First-principles data

Task: estimate the r2SCAN meta-GGA result for tetragonal MgCrAs in P4/nmm.
Answer: formation energy from the elements -0.47 eV/atom

Q: What does r2SCAN+rVV10 give for trigonal Si2Bi2Se in P-3?
A: The formation energy from the elements is -0.08 eV/atom.